compound & symmetry & theory & result \\
\hline
Zn$_5$Pd$_4$Zr & P4/mmm & optB86b-vdW & D(E) averaged from about 0.4 eV below to about 0.4 eV above E$_F$ 0.439 states/eV per atom \\
FeCd$_4$OSe$_4$ & I$\bar{4}$ & PBEsol & mean atomic volume 24.0 Å3/atom \\